DFT results

crystal  space group  system  method  remark  interaction energy of the pair (negative for attraction) [eV]
Hf2Zr5TaON7  P1  close pair  r²SCAN  doubtful: the reference from which the result counts may be unsound  0.283
Ru6Y4SiGe9  P1  widely separated impurity pair  HSE  doubtful: it includes the strain energy of another functional's geometry  0.228
Ga6In3As8Te  R3m  widely separated impurity pair  BEEF-vdW  doubtful: it includes the strain energy of another functional's geometry  0.422
Sr6Cd4GeP7  C2/m  close pair  N12-SX  doubtful: it includes the strain energy of another functional's geometry  -0.169
CaSr4B3PN5  Pm  widely separated impurity pair  BEEF-vdW  doubtful: it includes the strain energy of another functional's geometry  -1.249
NiSb7Te6  C2/m  close dopant pair  HSE  doubtful: it includes the strain energy of another functional's geometry  -0.972
Mo2W2Si6GeC9  R3m  mid pair  r2SCAN+SOC  doubtful: it includes the strain energy of another functional's geometry  -2.710
Ta2NbW5Ge2Si14  P4mm  far pair  HSE  doubtful: it includes the strain energy of another functional's geometry  -0.009